First-principles data

Within PET-MAD-S 1.6 (machine-learned potential), Na2SrBiF (space group P4/mmm, No. 123) is found to have a volume of 24.0 Å³ per atom.